First-principles data

Within r2SCAN+rVV10, HgBeCl3 [C2/m, #12] is found to have an enthalpy of formation of -1.28 eV per atom.

Experiment gives TeO2 (P41212) a formation enthalpy of -322.6 kJ/mol (298 K). TeO2 [C2/c, #15] (NM calculation) was studied in r2SCAN+rVV10, where its enthalpy of formation equals -1.11 eV per atom.

Within r2SCAN, Th2AgSi3 [Imm2, #44] is found to have an enthalpy of formation of -0.60 eV per atom.

YAu3 [Pmmn, #59] was studied in r2SCAN, where its enthalpy of formation equals -0.76 eV per atom.

Within r2SCAN, ullmannite NiSbS is found to have an enthalpy of formation of -0.35 eV per atom.

Li2Y2S3 [R-3m, #166] was studied in r2SCAN+rVV10, where its enthalpy of formation equals -1.95 eV per atom.

Pb(OH)Br [Pnma, #62] was studied in r2SCAN, where its enthalpy of formation equals -1.18 eV per atom.

Within r2SCAN+rVV10, MgZnSi2O6 orthopyroxene is found to have an enthalpy of formation of -2.82 eV per atom.

Within r2SCAN+rVV10, CsSiPTe [P2_1/c, #14] is found to have an enthalpy of formation of -0.55 eV per atom.

Within r2SCAN, TlCdAsTe3 [R3m, #160] is found to have an enthalpy of formation of -0.23 eV per atom.

Cs2SrCl4 [I-42d, #122] was studied in r2SCAN+rVV10, where its enthalpy of formation equals -2.54 eV per atom.

CsLuTe2 [R-3m, #166] was studied in r2SCAN, where its enthalpy of formation equals -1.57 eV per atom.